{"compound": "Ga4Se3S", "space_group": "P63mc", "method": "r2SCAN+D4", "density [g/cm³]": 4.76, "energy above competing phases [meV/atom]": 8}